DFT results

amorphous InGaZnO4 (cooled at 3 K/ps), Zn atom (bonded to 4 O; to 5 O without the defect; 2.49 Å from the defect) at an O vacancy holding one H (charge -1; as H on metal; the missing O was bonded to 1 In, 1 Ga and 2 Zn; nearest metals Ga at 1.7 Å, Zn at 1.9 Å, In at 2.4 Å, Zn at 2.5 Å and Ga at 3.5 Å) by LAK on r²SCAN geometries (remark: such values missed their lab check; a learned potential made the glass; it may ionize in a larger cell; metals trap two of the electrons, and in HSE06 such forms are almost never as stable as charge +1) → quadrupole coupling C_Q of ⁶⁷Zn -36.6 MHz